alpha-Al2O3, Sc_Al defect, charge -1, spin 1/2, about C1 symmetry, nucleus: Al with 6 O at 1.84 to 2.00 Å, 2.85 Å from the atom with the most spin / r2SCAN on HSE06 geometries (remark: the isotropic part lacks core polarization) / isotropic ²⁷Al hyperfine coupling a 15.0 MHz / axial ²⁷Al hyperfine coupling b (A∥ = a + 2b) 0.51 MHz
wurtzite AlN, Ca_Al-Mg_Al, charge +1, spin 3/2, about Cs symmetry, nucleus: Al with 4 N at 1.86 to 1.91 Å, 3.91 Å from the atom with the most spin, mean of 2 alike / r2SCAN on HSE06 geometries (remark: a state with opposed spins is lower; the ground state is unsure; the isotropic part lacks core polarization) / isotropic ²⁷Al hyperfine coupling a -8.64 MHz / axial ²⁷Al hyperfine coupling b (A∥ = a + 2b) 0.23 MHz